Simulation summary

Within DFT (PBE), P substituting for Ge in Si2CGe (Pmc21) (25% P) is found to have a density of states N(E) averaged over approximately EF ± 0.4 eV of 0.178 states/eV per atom. Within GFN1-xTB (tight binding), Si4Ge3Sn (No. 6) is found to have a volume of 24 Å^3/atom. A sheet of In2GaSe2S (Cm) (1 layer) was studied in PET-OMAD-S+D3(BJ) (machine-learned potential), where its cleavage energy Ecl equals 0.5 J/m2. the (11-20) MoWTa surface (No. 156) (9.1 Å film) was studied in DFT (PBE), where its mean nearest-neighbor separation equals 2.687 angstrom, its z_max − z_min of the slab's atomic positions equals 6.819 angstrom and its closest atom–atom distance equals 2.658 angstrom.